* CrVSbTe3 [Pmn21]: r2SCAN+rVV10 average volume per atom 25.6 A^3/atom
* Ga2SbAs3 [R3m], ISPIN = 1: r2SCAN+rVV10 average volume per atom 23.6 A^3/atom
* Y3HfPt4PbBi3 [I222]: r²SCAN average volume per atom 24.4 A^3/atom
* Ni2AlZr2N5 [Pc]: r²SCAN average volume per atom 10.8 A^3/atom
* Cu3Te4Cl4 [Cmce]: r2SCAN+rVV10 average volume per atom 26.0 A^3/atom
* Ca2SnS4 [Cmmm]: r2SCAN+rVV10 average volume per atom 24.9 A^3/atom
* ZnGa2As2 [P3m1]: r2SCAN+rVV10 average volume per atom 21.9 A^3/atom
* NiB8 [P-1]: r²SCAN average volume per atom 7.5 A^3/atom
* CrZrSe3F [P2_1/m]: r2SCAN+rVV10 average volume per atom 22.2 A^3/atom
* Hf3P4 [P4/mmm]: r2SCAN+rVV10 average volume per atom 17.7 A^3/atom
* Sr3YScAs4 [Cm]: r²SCAN average volume per atom 28.8 A^3/atom
* HfNbNi2 [R3m]: r²SCAN average volume per atom 14.6 A^3/atom
* Ca2GeSiO6 [P21/c]: r²SCAN average volume per atom 9.7 A^3/atom
* BaZn2MoN4 [Pmn21]: r²SCAN average volume per atom 14.6 A^3/atom
* Mg3ScAlN4 [Pna2_1]: r²SCAN average volume per atom 12.4 A^3/atom
* ScTi3N5 [Pbam]: r²SCAN average volume per atom 10.2 A^3/atom
* ZnCrTiSe3S [Cmcm]: r2SCAN+rVV10 average volume per atom 20.2 A^3/atom
* Sn2VO6 [Pmn21]: r2SCAN+U+rVV10 average volume per atom 11.2 A^3/atom
* NbNi [Pnma], ISPIN = 1: r²SCAN average volume per atom 14.4 A^3/atom
* Sr2SiO4 [I4/mmm]: r²SCAN average volume per atom 12.0 A^3/atom
* Sr7Al6ZrO18 [R-3]: r²SCAN average volume per atom 12.3 A^3/atom
* MgTiNb2 [Pm]: r²SCAN average volume per atom 18.8 A^3/atom
* LaZn3Bi2Sb [R3m]: r2SCAN+D4 average volume per atom 28.3 A^3/atom
* CuGa2Si2N5 [C2]: r²SCAN average volume per atom 10.3 A^3/atom